## cubic MgO (Fm-3m, cubic), C_O defect, total spin moment of 1 μB in the -1 charge state and 0 μB in the -2 charge state
DD-r2SCAN results
(−/2−) CTL above the VBM: 6.19 eV
(−/2−) CTL below the CBM: 2.43 eV

## bixbyite Y₂O₃(111) with a fluorinated surface holding 9.3 F per nm², etch step *YF3 + HF(g) → *YF3-F + H (on 1 O), where F is shared with Y (HF splitting its H-F bond), simulation cell of 1.94 nm²
r2SCAN+rVV10 results
remark: not checked against measurements; an adsorbed atom ends beneath the surface; the surface has many forms, and lower ones may exist
reaction energy of the same dissociation, from separated reactants to the lowest product found (bonding may differ from the equation): -0.74 eV